DFT results

V2CoPd in P4/mmm, Cd substituting for Pd, 1 in 8 by MACE-MPA-0 (machine-learned potential) → substitution energy 1.2 eV
Mg3N2 in Ia-3, Mn substituting for Mg, 1 in 24 by DFT-LDA (remark: doubtful: it includes the strain energy of another functional's geometry) → substitution energy 2.4 eV
La3MnAlS7 in #173, substitutional Lu on the La site, site fraction 1/6 by PET-OMat-S (machine-learned potential) (remark: not the ground state) → substitution energy 0.8 eV
TiV3C2P2 in #156, substitutional S on the P site (next to 3 Ti and 3 V), site fraction 1/8 by r2SCAN meta-GGA → substitution energy -0.5 eV
BaSr4Zn in #123, substitutional Ga on the Zn site, site fraction 1/4 by r2SCAN+SOC (remark: doubtful: it includes the strain energy of another functional's geometry) → substitution energy -0.6 eV
SnGe3Si10 in #160, substitutional Sb on the Ge site (site 2 of 3), site fraction 1/9 by SOGGA (remark: doubtful: it includes the strain energy of another functional's geometry) → substitution energy 1.0 eV
Sc4Ir2In in R-3m, Pt substituting for Ir, 1 in 8 by BEEF-vdW (remark: doubtful: it includes the strain energy of another functional's geometry) → substitution energy -0.4 eV
Mo2P3 in P-6m2, Te substituting for P (6-fold site), 1 in 21 by DFT-LDA (remark: doubtful: it includes the strain energy of another functional's geometry) → substitution energy 3.3 eV
epsilon-InSe in #187, substitutional Cd on the In site (site 2 of 2), site fraction 1/16 by PET-OMat-S+D3(BJ) (machine-learned potential) → substitution energy 0.5 eV
BaTa2O6 in C2/m, Nb substituting for Ta, 1 in 12 by SOGGA (remark: doubtful: it includes the strain energy of another functional's geometry) → substitution energy 0.4 eV
Tl2Pd3Se4 in #69, substitutional Mg on the Tl site, site fraction 1/8 by HSE06 hybrid DFT (remark: doubtful: it includes the strain energy of another functional's geometry) → substitution energy 0.8 eV
Ag4SiO4 in #86, substitutional Cr on the Si site, site fraction 1/4 by HSE06 hybrid DFT → substitution energy 3.3 eV
TaWGeSi3 in #99, substitutional Nb on the W site, site fraction 1/4 by optB88-vdW (remark: doubtful: it includes the strain energy of another functional's geometry) → substitution energy -0.7 eV
C11b MoGe2, substitutional Sb on the Ge site, site fraction 1/18 by vdW-DF3-opt1 (remark: doubtful: it includes the strain energy of another functional's geometry) → substitution energy 1.0 eV
MoN in #156, substitutional Cr on the Mo site, site fraction 1/18 by DFT (PBEsol) → substitution energy -0.3 eV
GaAl6P3As4 in #12, substitutional Zn on the Al site (next to 5 As and 1 P), site fraction 1/18 by DFT-LDA (remark: doubtful: it includes the strain energy of another functional's geometry) → substitution energy 0.7 eV
Nb5S4 in #87, substitutional P on the S site, site fraction 1/12 by PET-OMat-S (machine-learned potential) → substitution energy 0.2 eV
β-SrCN2 in #166, substitutional As on the N site, site fraction 1/16 by HSE06 hybrid DFT (remark: doubtful: it includes the strain energy of another functional's geometry) → substitution energy 2.9 eV
W3MoS2Se6 in Cm, Nb substituting for W (next to 6 Se), 1 in 6 by HSE06+D3(BJ) (remark: doubtful: it includes the strain energy of another functional's geometry) → substitution energy -0.7 eV
Sr5Ge2Si in I4/mcm, Pb substituting for Si, 1 in 4 by r2SCAN meta-GGA → substitution energy -1.1 eV
Ba2Cu3O4Br2 in Fmmm, Ga substituting for Cu (site 1 of 2), 1 in 9 by SOGGA (remark: doubtful: it includes the strain energy of another functional's geometry) → substitution energy -2.5 eV
Mg2PtGaO6 in R3, Cd substituting for Ga, 1 in 4 by DFT (PBEsol) → substitution energy 3.4 eV
MgSc2Zr in #123, substitutional Ti on the Zr site, site fraction 1/8 by OFR2 (remark: doubtful: it includes the strain energy of another functional's geometry) → substitution energy 0.3 eV
ScGa2AlN4 in #6, substitutional Pb on the Sc site, site fraction 1/4 by DFT-LDA (remark: doubtful: it includes the strain energy of another functional's geometry) → substitution energy 6.1 eV
AuAg2Sn in #119, substitutional Cu on the Au site, site fraction 1/8 by DFT (PBEsol) → substitution energy 0.5 eV
B20 PtAl in #198, substitutional Co on the Al site, site fraction 1/16 by HSE06 hybrid DFT → substitution energy 1.9 eV
D019 Ni3In, substitutional Au on the Ni site, site fraction 1/18 by r2SCAN+rVV10 (remark: doubtful: it includes the strain energy of another functional's geometry) → substitution energy 0.2 eV
Sc2VNi9 in #123, substitutional Cr on the vanadium site, site fraction 1/4 by GAM (remark: doubtful: it includes the strain energy of another functional's geometry) → substitution energy 1.3 eV
stannite-type Cu2HgSnS4, substitutional Ge on the Sn site, site fraction 1/4 by MACE-MPA-0 (machine-learned potential) → substitution energy 0.1 eV
BeAg2GeSe4 in #82, substitutional As on the Se site, site fraction 1/16 by GAM (remark: doubtful: it includes the strain energy of another functional's geometry) → substitution energy 1.5 eV
Ga8P5As3 in #1, substitutional S on the As site (site 3 of 3), site fraction 1/6 by PET-OMat-S (machine-learned potential) → substitution energy -0.2 eV
YScB4 in P6/mmm, Zr substituting for Y, 1 in 9 by DFT (PBEsol) → substitution energy -1.1 eV